Calculated properties

Calculations on one impact of a neutral 50 eV Ar atom on free monolayer of h-BN (incident at 30° from the normal, on a line that passes 1.61 Å from B at the top and 0.39 Å from N at the top, slab at 0 K) with r2SCAN+rVV10 on r2SCAN geometries (remark: not checked against measurements; one trajectory, not a mean) yield an E<sub>final</sub> − E<sub>initial</sub> (relaxed slab + outgoing species at rest vs. untouched slab + free projectile) of 12.74 eV.
With rev-vdW-DF2//r2SCAN+rVV10, we obtain for the reaction O(surface) + H2S(g) → S(surface) + H2O(g) on S-substituted bixbyite Y<sub>2</sub>O<sub>3</sub>(111) (1.5 O per nm² replaced by S, starting from the bare surface) (simulation cell with a 1.94 nm² cross-section parallel to the surface) (remark: not checked against measurements) a coverage-averaged reaction energy, 0 → this coverage of -0.12 eV and a ΔE<sub>r</sub> averaged over the coverage interval starting at 0.5 nm⁻² and ending at this coverage of -0.07 eV.
Calculations on a recoiling Ga atom in GaP (gallium phosphide) [F-43m, No. 216] ([-1 -0.72 0.65] recoil in a 144-atom cell at 0 K, 4-fold P coordination, launched 11° from the vector to a bonded neighbour, initial line of flight passing 0.5 Å from the P atom 2.3 Å ahead) with r2SCAN molecular dynamics yield a maximum displacement of the primary knock-on atom after a recoil of 6.91 eV of 1.33 Å, a maximum displacement of the primary knock-on atom after a recoil of 8.29 eV of 1.31 Å, a maximum displacement of the primary knock-on atom after a recoil of 9.95 eV of 1.57 Å, a maximum displacement of the primary knock-on atom after a recoil of 11.9 eV of 2.00 Å, a maximum displacement of the primary knock-on atom after a recoil of 14.3 eV of 2.48 Å and a maximum displacement of the primary knock-on atom after a recoil of 15.7 eV of 2.62 Å.
With harmonic transition-state theory on optB88-vdW//rev-vdW-DF2, we obtain for the reaction Rh(MeCp)(chd)* → Rh(cyclo[C(CH2)CHCHCHCH])(chd)* + H* on Rh(111) precovered with 10.2 H per nm² (1.57 nm² cell, chd: 1,3-cyclohexadiene) (remark: the same calculation in rev-vdW-DF2 missed its lab check on clean surfaces' barriers; any barrier to entering the layer is left out; may be too fast, as any rise to the separated fragments isn't counted) a log10 of the reactive sticking coefficient at 300 °C, neglecting site blocking by the layer of 0.0.
With r2SCAN on HSE06 geometries, we obtain for the point defect Co<sub>Ti</sub> in rutile titanium dioxide [P4<sub>2</sub>/mnm, No. 136] (charge 0, spin 1/2, about C1 symmetry, nucleus: O with 3 Ti at 1.92 to 2.01 Å, 4.05 Å from the atom with the most spin) (remark: a lower, rearranged state exists) a local spin population from Voronoi analysis of 0.004 electrons.
With HSE06 on r2SCAN+rVV10 geometries, we obtain for tetragonal (P42/nmc) ZrO<sub>2</sub>:Ga with Ga at a cation-site fraction of 6.25% and compensating V_O at an O-site fraction of 1.56% (on a (001) polar-phase template at -2% epitaxial strain, in its own energetically favored orientation, one Zr<sub>30</sub>Ga<sub>2</sub>O<sub>63</sub> quasirandom configuration) (remark: not checked against measurements) a shift of the highest occupied level from its position in the polar Pca2_1 film, using anion alignment of -0.17 eV and a lowest unoccupied level relative to that of the polar Pca21 film, aligned at the anions of 0.15 eV.
Calculations on the Y<sub>Zr</sub>–F<sub>O</sub> center in baddeleyite (zirconia) (charge +1, spin 1/2, on the O site with 3 Zr at a mean 2.09 Å, about C1 symmetry, nucleus: Zr with 7 O at 2.07 to 2.19 Å, 2.16 Å from the atom with the most spin) with r2SCAN on HSE06 geometries yield a ⁹¹Zr nuclear quadrupole coupling constant (NQCC) of -18.4 MHz and a local spin population from Voronoi analysis of -0.019 electrons.
Calculations on the band of the umbrella of CH3 bonded to N (mixed with the antisymmetric deformation of CH3 bonded to N; 2 modes per cell) at the reacting site before the step NMe2* → NMe* + CH3* (earlier: NMe2 is adsorbed alone) on bare ruthenium (0001) substrate (cell covering 1.0 square nanometres) with r2SCAN+rVV10 (remark: such values missed their lab check in r2SCAN+rVV10) yield a harmonic freq. (intensity-weighted avg.) of 1448 1/cm and an ω<sub>harm</sub> (D in place of H) of 1063 1/cm.
Calculations on an In atom (with a share of the trapped electrons; neighbours O at 2.10, 2.12, 2.26 and 2.57 Å; nearest metal Ga at 2.72 Å; 1.48 Å from the defect) at an O vacancy with one H 3.3 Å away (charge -1; as H on metal; the missing O was bonded to 2 Ga and 1 Zn; the metals nearest to the vacant site are In at 1.5 Å, Ga at 1.8 Å, Zn at 2.1 Å, In at 3.2 Å and Ga at 3.3 Å) in amorphous indium gallium zinc oxide with an atomic ratio of In:Ga:Zn = 1:2:1 with r²SCAN (remark: such values missed their lab check, which had only other elements; a learned potential made the glass; metals trap two of the electrons, and in HSE06 such forms are almost never as stable as charge +1) yield a quadrupole coupling constant C_Q of ¹¹⁵In of -343 MHz and an electric-field-gradient (EFG) asymmetry η of 0.64.
With harmonic transition-state theory on optB88-vdW//rev-vdW-DF2, we obtain for surface step Ta(N(CH<sub>3</sub>)<sub>2</sub>)4(NH<sub>2</sub>)* → Ta(N(CH<sub>3</sub>)<sub>2</sub>)3(NH<sub>2</sub>)* + N(CH<sub>3</sub>)<sub>2</sub>*, ε-TaN(10-11), N termination (remark: the same calculation in rev-vdW-DF2 missed its lab check on barriers) a lg(k<sub>fwd</sub>/s⁻¹) at 200 °C of 8.0, a lg(k<sub>fwd</sub>/s⁻¹) at 300 °C of 8.8, a lg(k<sub>fwd</sub>/s⁻¹) at 400 °C of 9.4 and a log10(k<sub>rev</sub>/s⁻¹) at 300 °C, per site at unit coverages of -11.3.
Calculations on Sc diffusion via vacancies in TiAl<sub>3</sub> (titanium trialuminide) [I4/mmm, No. 139] (substitutional on the Al site, paired with an Al vacancy, chemical potentials limited by the elemental phases or spontaneous vacancy formation, competing compounds neglected) with RPBE on r2SCAN geometries (remark: the same calculation in r2SCAN missed its lab check; an upper bound; diffusion in real samples may be far faster) yield a Q with thermal equilibrium vacancies (Ti-rich limit) of 2.72 eV and a Q with thermal equilibrium vacancies (Al-rich limit) of 3.24 eV.
Calculations on the recoil ejection of Br from the surface of p(2×2)-reconstructed Ge(100) slab (initially adsorbate-free, tilted dimers) with HBr added at an areal density of 0.8 nm⁻² (momentum imparted along the outward normal to the topmost atom, Br, held to the surface by 1 Br-Ge bond, 1.28 nm² surface cell at 0 K) with HSE06 on r2SCAN geometries (remark: the same calculation in r2SCAN missed its lab check on differences between elements' cohesive energies) yield an unrelaxed removal energy of neutral Br (all atoms fixed) of 3.27 eV.
Calculations on an O atom (bonded to 3 Ga; 3.82 Å from the defect) at an O vacancy holding one H (charge +1; as H on metal; the missing O was bonded to 3 Ga; nearest metals Ga at 1.6 Å, Ga at 2.0 Å, Ga at 3.0 Å, Ga at 3.1 Å and Zn at 3.3 Å) in amorphous gallium-zinc oxide (5:1 Ga:Zn) with LAK on r2SCAN geometries (remark: such values missed their lab check; a learned potential made the glass; includes a lasting rearrangement of the glass) yield a ¹⁷O NMR quadrupolar coupling parameter C_Q of 5.57 MHz.
Calculations on Ta on Hf's site next to interstitial H in monoclinic HfO2 [P21/c] (charge -1, spin 1/2, about C1 symmetry, nucleus: Hf with 7 O at 2.06 to 2.23 Å, 3.95 Å from the atom with the most spin) with r2SCAN on HSE06 geometries yield a local spin population from Voronoi analysis of 0.005 electrons.
Calculations on gaseous AlMe2(CH2tBu) (name: dimethyl(neopentyl)aluminium) with G0W0@ωB97X-D3(BJ)//ωB97X-D3(BJ) yield an ionisation energy of occupied level 1, counted from the highest, degenerate levels grouped of 9.4 eV.
Calculations on a Cl atom (in Cl3Ti; bonded to Ti; Cl-Ti 2.27 Å) of the adsorbed product of the step TiCl4 → TiCl3* + Cl* on bare, unpassivated (100) MgO (coverage = 0.71/nm2) with PBEsol ΔSCF on r2SCAN+rVV10 geometries (remark: not checked against measurements; the product may have lower forms) yield a Cl 2p3/2 core-electron binding energy shift (ΔCEBE) relative to Cl bound to Ti in an isolated TiCl<sub>4</sub> molecule of -3.27 eV.
Calculations on the reaction Ir(C2H4)2(Cp)* → Ir(C2H4)2* + (Cp)* on Ir(111) precovered with 7.4 O per nm² (1.61 nm² cell) with rev-vdW-DF2 (remark: the barrier may be far too high, as the path may not begin at the reactant's lowest pose; DFT didn't follow the whole path) yield a transition-state Ir–C bond length for the bond being broken of 2.12 Å, a magnitude of the TS imaginary frequency with the slab atoms held fixed of 63 1/cm, a net atomic Bader charges summed over the adsorbate in the transition state of 0.63 e and a ΔZPE‡ (forward) of -0.03 eV.
With ωB97X-D3(BJ), we obtain for the reactant complex of the gas-phase ligand exchange Cu(hfac)(cod) + AlH3 → CuH(cod) + AlH2(hfac) (singlet; cod: 1,5-cyclooctadiene, hfac: hexafluoroacetylacetonate) a copper–oxygen distance for the bond that the reaction cleaves of 2.13 Å, a Mayer bond order of the reaction's scissile Cu–O bond of 0.38, an aluminum–hydrogen distance for the bond that the reaction cleaves of 1.67 Å, a Mayer bond order of the reaction's scissile Al–H bond of 0.62, a Cu-H internuclear distance for the bond formed in going from reactants to products of 1.65 Å and a Mayer bond order (MBO) of the Cu–H bond created during the reaction of 0.37.
Calculations on a Ga atom (bonded to 4 O; 3.06 Å from the defect) at interstitial H (charge +1; as a hydroxyl; nearest metals Ga at 2.4 Å, Ga at 2.5 Å, Ga at 2.9 Å, In at 3.0 Å and Ga at 3.1 Å) in amorphous indium-gallium oxide (1:5 In:Ga) with LAK on r2SCAN geometries (remark: such values missed their lab check; a learned potential made the glass; includes a lasting rearrangement of the glass) yield a C_Q (e²qQ/h) of ⁷¹Ga of -19.9 MHz.
Calculations on SiH3SiHSiH3 adsorbed on Si-terminated NiSi2(111) precovered with 5.2 CH2CHCH2 per nm² (1.15 nm² cell) with rev-vdW-DF2 (remark: the surface itself rearranges; the layer has a lower arrangement that the search missed; the search may have missed a lower arrangement of the layer) yield a Bader net charge Q<sub>ads</sub> of -0.08 e, a Δφ on adsorption of 0.29 eV and a highest-frequency harmonic mode of the adsorbate of 2196 1/cm.
Calculations on sulfur interstitial in the subsurface region of Mo<sub>3</sub>Si(110) (Si-terminated) (most stable subsurface site within 2.15 Å of the surface, 1.5 S per nm²) with rev-vdW-DF2 (remark: this method missed its lab check on pure metals; a host atom moved far off its site; metastable, as a structure with a displaced host atom lies lower) yield a ΔE<sub>abs</sub> of S vs. gas-phase H<sub>2</sub>S − H<sub>2</sub> (negative = exothermic) of 2.59 eV and a ΔE relative to on-surface S of 4.44 eV.
With ωB97X-D3(BJ), we obtain for Sn(N(CH<sub>3</sub>)<sub>2</sub>)4(g) + OH(g) → Sn(CH<sub>3</sub>NCH<sub>2</sub>)(N(CH<sub>3</sub>)<sub>2</sub>)3(g) + H<sub>2</sub>O(g) a Hirshfeld charge of Sn in the first product of 0.67 e, a distance between the newly bonded O and H atoms in the second product of 0.96 Å, an O–H Mayer bond order in the second product (new bond) of 1.00 and a Hirshfeld charge on O in the second product of -0.33 e.
Calculations on a surface O atom (bonded to 2 Al, and to Si of the adsorbate; 0.3 Å above the adsorbate-free surface's top heavy atom) beside reacted SiMe3Cl (split into C3H9Si (on O) and Cl (on Al)) on bare α-Al2O3(1-102) (coverage 0.82 per nm²) with r2SCAN on r2SCAN+rVV10 geometries (remark: other products may be lower) yield a net Bader charge of the oxygen atom in the ground state of -1.68 e and an O Bader charge (core-hole state, incl. hole charge) of -0.99 e.
With HSE06, we obtain for interstitial O next to interstitial O in β-Si3N4 [P63/m] (net spin 0 μB at charge 0 and 1 μB at charge -1, in a metastable form at charge 0) (remark: such values missed their lab check) an E<sub>rel</sub> (q = 0, from the q = -1 geometry) of 1.18 eV, a Huang–Rhys factor in charge state 0, starting from the geometry of charge state -1 of 22, an effective phonon energy ħΩ in charge state 0, along the 0/-1 configuration coordinate of 47 meV, an E<sub>rel</sub> (q = -1, from the q = 0 geometry) of 1.16 eV, a Huang–Rhys factor in charge state -1, starting from the geometry of charge state 0 of 22 and an effective phonon energy ħΩ in charge state -1, along the 0/-1 configuration coordinate of 46 meV.